When CH3CH2NHCH3* → CH3CHNHCH3* + H* on Ir(111) is calculated with harmonic transition-state theory on r2SCAN+rVV10//rev-vdW-DF2 (remark: the same calculation in rev-vdW-DF2 missed its lab check on barriers), the log10 k_fwd (s⁻¹) at 200 °C is 6.9, the log10 k_fwd (s⁻¹) at 300 °C is 8.0, the log10 k_fwd (s⁻¹) at 400 °C is 8.7, the log10 of the site-normalized backward rate constant in s⁻¹ at unit coverages, 300 °C is 3.6 and the log10 of the reactive sticking coefficient at 300 °C is 0.0. We ran r2SCAN+rVV10 on wurtzite GaN with 8.33% La on the cation sublattice ((0001) film biaxially strained by -1%, one Ga44La4N48 SQS, P reversal in 48 f.u., lowest path found, path unconstrained) (remark: not checked against measurements) and found that its polarization switching barrier is 88.3 meV per formula unit. We ran r2SCAN-D4//ωB97X-D3(BJ) on the removal of one fluorine atom from an isolated SnF2I molecule to leave SnFI (remark: not checked against measurements) and found that its D_0 is 3.15 eV. When interstitial Cr at the perfect screw dislocation in Si (silicon) (space group No. 227) (Burgers vector 1/2⟨110⟩, line along ⟨110⟩, core structure: glide set, reconstructed with a double period, one defect per 15.4 Å of line) is calculated with r²SCAN, the Cr nearest-neighbour distance at the dislocation core (q = +1) is 2.66 Å, the Löwdin charge on Cr at the dislocation core in charge state +1 is 0.79 e, the Hirshfeld-projected atomic moment of chromium at the dislocation core for defect charge +1 is 3.89 μB, the core-centre distance of the minimum-energy site, charge +1 is 1.3 Å and the percentage excess in Voronoi volume, in the pristine core, at its preferred site in charge state +1 is 4.7 %. We ran HSE06 on interstitial O in alpha-Al2O3 (space group R-3c) (charge +1, spin 1/2, about C1 symmetry) and found that its total spin population on the Al atoms is 0.00 electrons and its total spin population on the O atoms is 1.00 electrons. We ran r2SCAN+rVV10 on Pca2₁ Hf0.5Zr0.5O2 with 3.12% Ba on cation sites, compensated by vacancies on 1.56% of O sites (zero stress, single Zr16Hf15BaO63 SQS cell, homogeneous polarization switching with polar and spacer layers interchanged) (remark: this method missed its lab check; real films switch at far lower fields) and found that its forward-switching intrinsic Ec, from the steepest gradient of the energy–polarization path is 12.0 MV/cm and its theoretical intrinsic coercivity from the steepest slope of the polarization-reversal path, backward is 10.4 MV/cm. We ran RPBE on an interstitial H atom at the TiN(111)/C54-TiSi2(001) coincidence interface with Ti termination on the TiN side (one solute atom per 1.38 nm², matched at 7:19 surface cells, rotated by 4.2°, TiN strained by -3.1% and -3.6%, with a the shortest axis and c the longest) (remark: not checked against measurements; an idealized interface, with no sites tried inside the TiN; the host has moments that may be an artifact; the interface was relaxed in a higher electronic state) and found that its most negative segregation energy from an interstitial site in bulk TiSi2 (negative if segregation is favoured) is -0.99 eV. We ran r2SCAN ΔSCF on an O atom (neighbours Ga at 1.89 Å (which has 4 O), Zn at 1.95 Å (4 O), In at 2.18 Å (5 O), Zn at 2.21 Å (4 O); 2.48 Å from the defect) at an O vacancy holding one H (charge +1; as H on metal; the missing O was bonded to 1 Ga and 2 Zn; nearest metals Zn at 2.1 Å, Ga at 2.2 Å, Zn at 2.5 Å, Zn at 3.3 Å and Ga at 3.8 Å) in low-density a-InGaZnO4 model with ρ = 5.53 g·cm⁻³ (remark: not checked against measurements; a learned potential made the glass; includes a lasting rearrangement of the glass; without the cell's charged background, about 0.2 eV higher per unit of positive charge) and found that its XPS chemical shift ΔEb of the O 1s level relative to its mean in the defect-free film is 0.65 eV. We ran ωB97M-V//ωB97X-D3(BJ) on the gas-phase reaction SiCl(CH3)3 + Si(OSiH3)3 → Si(CH3)3 + SiCl(OSiH3)3 (second reactant: a molecular model of an E′ centre, which is a threefold Si with an unpaired electron; surface modeled: silica) (remark: not checked against measurements) and found that its activation enthalpy at 298 K relative to the separated reactants on the doublet surface is 57.3 kJ/mol. When the etch step HBr(g) → Br (on 1 Mo) + H (on 2 Mo) (HBr splitting its H-Br bond, starting over Mo and S) on monolayer MoS2, with one top S in 16 missing (surface unit cell of 1.40 nm²) is calculated with HSE06-D3(BJ)//r2SCAN+rVV10 (remark: not checked against measurements), the ΔE‡ relative to the adsorbed state is 0.63 eV, the transition-state energy relative to the separated reactants is 0.22 eV, the reverse barrier is 0.70 eV and the maximum energy climb along the reaction path, from any state to a later one is 0.63 eV. We ran transition-state theory on r2SCAN+rVV10 on the reaction Ru(PhEt)(Et-chd) → Ru(PhEt)* + Et-chd* (Ru(PhEt)(Et-chd) = (1-ethyl-1,4-cyclohexadiene)(ethylbenzene)ruthenium) at a full inhibitor layer of acetylacetone (enol) (bound by Hacac → C5H7O2* + ½ H2; 3.4 per nm²) on bare (100) face of TiN (1.78 nm² surface unit cell, gas-phase pressure of 10 Pa) (remark: not checked against measurements; a surface atom is drawn up, over an unknown barrier; from a constrained structure, not a true saddle; its electronic state is in doubt; the final products' energy is unknown; with estimated vibrations) and found that its common logarithm of the net per-site reaction rate in s⁻¹ at 150 °C, competition from other reactions ignored is -75.5, its common logarithm of the net per-site reaction rate in s⁻¹ at 250 °C, competition from other reactions ignored is -61.3 and its common logarithm of the net per-site reaction rate in s⁻¹ at 350 °C, competition from other reactions ignored is -51.7. We ran PBE0-D3(BJ)//ωB97X-D3(BJ) on the gas-phase dissociative electron attachment e⁻ + CH2FCH=CH2 → CH2FCCH2⁻ (as loosely held pieces) + H (parent molecule: 3-fluoropropene) (remark: not checked against measurements) and found that its thermochemical threshold Eth(0 K) is 2.45 eV.